Calculated properties

Crystal, Space group, Functional, Rigidity modulus [GPa], Young's modulus (Y) [GPa]
rhombohedral Y₃BiO₆, "R3̄, #148", r²SCAN, 56, 148